Sr2YPd4Sn3 (P-4m2) was studied in DFT-r2SCAN, where its 5p orbital population per Sn atom (occupied states) equals 3.1 and its EF-referenced center of mass of the occupied Sn 5p partial DOS equals -2.57 eV.
Within r2SCAN+U, CuNiRhF6 (P42nm) is found to have a 2p orbital population per F atom (occupied states) of 5.7 and an occupied F 2p band center relative to the valence band maximum of -6.54 eV.
Within DFT-r2SCAN, Ca5Bi6O8Br12 (Immm) is found to have a 4p orbital population per Br atom (occupied states) of 5.7 and an occupied Br 4p band center relative to the valence band maximum of -1.53 eV.
Sc3TiAl4 (P4/mmm) was studied in DFT-r2SCAN, where its 3d orbital population per Sc atom (occupied states) equals 2.0, its EF-referenced center of mass of the occupied Sc 3d partial DOS equals -1.94 eV, its 3d orbital population per Ti atom (occupied states) equals 3.0, its EF-referenced center of mass of the occupied Ti 3d partial DOS equals -1.64 eV, its 3p orbital population per Al atom (occupied states) equals 2.4 and its EF-referenced center of mass of the occupied Al 3p partial DOS equals -2.88 eV.
KCrMo2O8 (P-3m1) was studied in r2SCAN+U, where its 3p orbital population per K atom (occupied states) equals 6.0, its occupied K 3p band center relative to the valence band maximum equals -11.67 eV, its 3d orbital population per Cr atom (occupied states) equals 4.0, its occupied Cr 3d band center relative to the valence band maximum equals -2.21 eV, its 4d orbital population per Mo atom (occupied states) equals 3.4 and its occupied Mo 4d band center relative to the valence band maximum equals -4.45 eV.
Within DFT-r2SCAN, Zr2MnIr3Si4 (P-4m2) is found to have a 3p orbital population per Si atom (occupied states) of 2.9 and an EF-referenced center of mass of the occupied Si 3p partial DOS of -4.29 eV.
Within r2SCAN+rVV10, Sn2Se2S (Immm) is found to have a 5s orbital population per Sn atom (occupied states) of 1.6, an EF-referenced center of mass of the occupied Sn 5s partial DOS of -6.87 eV, a 5p orbital population per Sn atom (occupied states) of 1.9, a 4p orbital population per Se atom (occupied states) of 4.4, an EF-referenced center of mass of the occupied Se 4p partial DOS of -3.23 eV and a 3p orbital population per S atom (occupied states) of 4.6.
Zr2Nb4Ge3C3 (C2/c) was studied in DFT-r2SCAN, where its 4p orbital population per Ge atom (occupied states) equals 2.8, its EF-referenced center of mass of the occupied Ge 4p partial DOS equals -3.19 eV, its 2p orbital population per C atom (occupied states) equals 3.2 and its EF-referenced center of mass of the occupied C 2p partial DOS equals -4.28 eV.